Q: What does DFT (PBEsol) give for Sn2AuPd (P-3m1) (-1% uniaxial strain along [0001])?
A: The mean transverse normal strain is 0.372 %.

Q: What does rSCAN give for Al3Li (P63/mmc) (on the lattice of LiZn3) (remark: doubtful)?
A: The electronic DOS in a window of about ±0.2 eV centered on the Fermi energy is 0.322 states/eV per atom.